DFT results

When Mo at the Σ3 (112)[1-10] symmetric tilt grain boundary (coherent twin) in bcc W (solute concentration per unit boundary area: 1.36 nm⁻²) is calculated with RPBE (remark: the same calculation in r2SCAN missed its lab check), the segregation energy at the most stable site, relative to the most stable site in bulk W (negative = bound) is -0.04 eV.